Calculated properties

- Ti4Pd5Zn in P4/mmm, neutral Zn-on-Ti antisite (site 1 of 2), 40-atom cell, from the pure elements: PET-MAD-S 1.6 (machine-learned potential) defect formation energy 0.00 eV